Computed values

## CsCl-type LaMg, -0.5% (110) biaxial strain
DFT (PBE) results
lowest optical phonon at the zone centre (negative if imaginary): 193.2 cm⁻¹

## In3P2Sb (space group Imm2)
MACE-MPA-0 (machine-learned potential) results
lowest optical phonon at the zone centre (negative if imaginary): 52.99 cm⁻¹